Simulation summary

When W3MoO12 (space group P4mm) is calculated with GGA-PBEsol (remark: doubtful), the harmonic average of the effective mass of holes over crystal directions is 1.639 m_0. We ran LDA on AuCu3Ge4 (space group P2/m) (+3% uniaxial strain along [100], other dimensions held) and found that its theoretical energy gap is 0.00 eV. We ran LDA on a free-standing 2D crystal of WReS4 (in-plane uniaxial ε = -1%, ⊥ shortest lattice translation) and found that its theoretical energy gap is 0.00 eV. We ran revPBE+D3(BJ) on willemite-II Si3N4 (remark: doubtful: it includes the strain energy of another functional's geometry) and found that its E − E(P63/m) is 56.01 meV/atom.